DFT results

crystal	symmetry	case	theory	E_vac − E_VBM [eV]	lab value
wurtzite MgO	P63mc	(10-10) surface, 11.4 Å film	LAK	5.74	MgO (Fm-3m): ionisation energy = 6.7 eV (MIES)